{"compound": "hexagonal SnCuNd3S7", "space_group": "P63, hexagonal", "method": "r2SCAN", "bulk over shear modulus": 2.25, "longitudinal sound speed [km/s]": 4.22, "transverse sound speed [km/s]": 2.23, "mean sound speed [km/s]": 2.49, "Debye temperature [K]": 261, "minimum lattice thermal conductivity [W/(m K)]": 0.60}
{"compound": "orthorhombic Ni3As2", "space_group": "Ibam, orthorhombic", "method": "r2SCAN", "remark": "metallic, and in good metals electrons carry most of the heat", "bulk over shear modulus": 2.51, "longitudinal sound speed [km/s]": 5.23, "transverse sound speed [km/s]": 2.67, "mean sound speed [km/s]": 2.99, "Debye temperature [K]": 376, "minimum lattice thermal conductivity [W/(m K)]": 1.1}
{"compound": "orthorhombic Ga3Mn5Ge2", "space_group": "Cmcm, orthorhombic", "method": "r2SCAN", "remark": "metallic, and in good metals electrons carry most of the heat", "bulk over shear modulus": 1.23, "longitudinal sound speed [km/s]": 4.36, "transverse sound speed [km/s]": 2.72, "mean sound speed [km/s]": 3.00, "Debye temperature [K]": 360, "minimum lattice thermal conductivity [W/(m K)]": 0.89}
{"compound": "monoclinic Cu7La8O19", "space_group": "C2/c, monoclinic", "method": "r2SCAN", "bulk over shear modulus": 2.33, "longitudinal sound speed [km/s]": 5.75, "transverse sound speed [km/s]": 3.00, "mean sound speed [km/s]": 3.36, "Debye temperature [K]": 425, "minimum lattice thermal conductivity [W/(m K)]": 1.2}
{"compound": "Mg9Sn5", "space_group": "R-3", "method": "r2SCAN", "remark": "metallic, and in good metals electrons carry most of the heat", "bulk over shear modulus": 1.50, "longitudinal sound speed [km/s]": 4.71, "transverse sound speed [km/s]": 2.80, "mean sound speed [km/s]": 3.10, "Debye temperature [K]": 319, "minimum lattice thermal conductivity [W/(m K)]": 0.69}
{"compound": "rhombohedral Al2Ga2Mn11V", "space_group": "R-3m, rhombohedral", "method": "r2SCAN", "remark": "metallic, and in good metals electrons carry most of the heat", "bulk over shear modulus": 1.70, "longitudinal sound speed [km/s]": 5.25, "transverse sound speed [km/s]": 3.02, "mean sound speed [km/s]": 3.35, "Debye temperature [K]": 409, "minimum lattice thermal conductivity [W/(m K)]": 1.1}
{"compound": "Ca2Ni5Cu5", "space_group": "Pmmm", "method": "r2SCAN", "remark": "metallic, and in good metals electrons carry most of the heat", "bulk over shear modulus": 2.03, "longitudinal sound speed [km/s]": 5.47, "transverse sound speed [km/s]": 2.98, "mean sound speed [km/s]": 3.33, "Debye temperature [K]": 412, "minimum lattice thermal conductivity [W/(m K)]": 1.1}
{"compound": "orthorhombic ordered BaTe0.2Se0.8", "space_group": "Immm, orthorhombic", "method": "r2SCAN+rVV10", "bulk over shear modulus": 1.72, "longitudinal sound speed [km/s]": 3.69, "transverse sound speed [km/s]": 2.11, "mean sound speed [km/s]": 2.35, "Debye temperature [K]": 209, "minimum lattice thermal conductivity [W/(m K)]": 0.39}
{"compound": "monoclinic SbP2", "space_group": "C2/m, monoclinic", "method": "r2SCAN+rVV10", "remark": "metallic, and in good metals electrons carry most of the heat", "bulk over shear modulus": 1.92, "longitudinal sound speed [km/s]": 3.48, "transverse sound speed [km/s]": 1.93, "mean sound speed [km/s]": 2.15, "Debye temperature [K]": 219, "minimum lattice thermal conductivity [W/(m K)]": 0.48}
{"compound": "Lu2(CN2)3", "space_group": "R-3c", "method": "r2SCAN", "bulk over shear modulus": 3.20, "longitudinal sound speed [km/s]": 5.08, "transverse sound speed [km/s]": 2.39, "mean sound speed [km/s]": 2.69, "Debye temperature [K]": 323, "minimum lattice thermal conductivity [W/(m K)]": 0.89}
{"compound": "Rh2SiAs", "space_group": "Pmc21", "method": "r2SCAN", "remark": "metallic, and in good metals electrons carry most of the heat", "bulk over shear modulus": 2.01, "longitudinal sound speed [km/s]": 6.02, "transverse sound speed [km/s]": 3.29, "mean sound speed [km/s]": 3.67, "Debye temperature [K]": 446, "minimum lattice thermal conductivity [W/(m K)]": 1.2}
{"compound": "monoclinic CuPd2Sr6", "space_group": "C2/m, monoclinic", "method": "r2SCAN+rVV10", "remark": "metallic, and in good metals electrons carry most of the heat", "bulk over shear modulus": 2.23, "longitudinal sound speed [km/s]": 2.79, "transverse sound speed [km/s]": 1.48, "mean sound speed [km/s]": 1.65, "Debye temperature [K]": 145, "minimum lattice thermal conductivity [W/(m K)]": 0.28}